Simulation summary

* orthorhombic CoEr5Sb2 (space group Pnma): r2SCAN+rVV10 average volume per atom 25.0 Å3/atom